Computed values

Nb (No. 229) ([100] tensile deformation with full transverse and shear relaxation) was studied in r2SCAN (remark: past the first instability in r2SCAN), where its transverse strain (along [010], at 5% tensile strain) equals -1.6 %.
An In atom (bonded to 7 O; to 6 O without the defect; 3.53 Å from the defect) at an O vacancy holding one H (charge +1; as H on metal; the missing O was bonded to 1 In and 2 Ga; nearest metals In at 1.6 Å, Ga at 1.9 Å, Ga at 3.2 Å, In at 3.2 Å and Ga at 3.3 Å) in amorphous In-Ga oxide (In:Ga = 2:1) was studied in r2SCAN (remark: not checked against measurements; a learned potential made the glass; includes a lasting rearrangement of the glass; without the cell's charged background, about 0.2 eV higher per unit of positive charge; with the core hole its sign may differ), where its initial-state In 1s binding-energy shift (relative to its element's mean in the defect-free film) equals -0.15 eV and its initial-state In 1s binding-energy shift (relative to the same atom without the defect) equals -0.05 eV.
Within r2SCAN, zinc blende ZnO with In on 12.5% of the cation sites and compensating vacancies on 6.25% of the cation sites (stress-free, one quasi-random Zn39In6O48 cell) (remark: not checked against measurements) is found to have an energy relative to the wurtzite phase of 27.1 meV per formula unit.
An O atom (bonded to 3 In at 2.02 to 2.04 Å) in indium zinc oxide (amorphous, 5 In per 1 Zn) (melt-quench model no. 7, without defects) was studied in r2SCAN (remark: such values missed their lab check; a learned potential made the glass), where its quadrupole coupling C_Q of ¹⁷O equals 5.75 MHz and its field-gradient asymmetry η equals 0.14.
A surface Cu atom (bonded to 2 O; 0.6 Å below the adsorbate-free surface's top heavy atom) beside reacted 1,3-dimethylimidazol-2-ylidene (turned into C5H8N2O (with O from the slab, with no bond to the surface)) on clean Cu₂O(111) surface (surface coverage 0.81 nm⁻²) was studied in r²SCAN ΔSCF on r²SCAN+rVV10 geometries (remark: its lab check passed, but had no case like this; another termination may be more stable; the surface is metastable, as it has a lower form; includes a rearrangement of the slab; other products may be lower; less sure for a transition metal in a compound), where its core-level Cu 2p3/2 binding-energy shift (relative to the substrate's own line) equals 0.18 eV, its initial-state part of the Cu 2p3/2 shift (relative to the substrate's own line) equals -0.03 eV and its final-state (screening) part of the Cu 2p3/2 shift (relative to the substrate's own line) equals 0.21 eV.
Within r²SCAN+rVV10, initially clean GaAs(110) after adsorption of 3.0 Br atoms per nm² (in-plane supercell area: 1.35 nm2) (remark: a rebuilt layer, which a real surface needn't reach; this method missed its lab check on level shifts) is found to have a shift of the vacuum level from the unmodified surface (against the potential deep in the slab) of 0.76 eV.
Within r²SCAN+rVV10, SiMe3Cl adsorbed on AlN(10-10), with one F on each top Al and one H on each top N (molecularly adsorbed at 1.08 per nm²) is found to have a net Bader charge on the adsorbate of 0.04 e and a vacuum level shift on adsorption of -0.83 eV.
Within RPBE on r²SCAN geometries, a lanthanum-for-titanium substitution (LaTi) in Ti₃SiC₂ (No. 194) (lowest-energy inequivalent site) (remark: not checked against measurements) is found to have a solution energy (against bulk La and bulk Ti) of 2.72 eV.